First-principles data

compound	case	functional	lattice parameter a [angstrom]	unit-cell parameter b [angstrom]	cell length c [angstrom]	average distance from the impurity site to the 6 nearest atoms [angstrom]	ΔV/V (per-atom volumes) [%]
orthorhombic dimolybdenum carbide	boron at the carbon position (B_C), x_B = 12.5%	GGA-PBEsol	4.710	6.021	5.198	2.135	0.538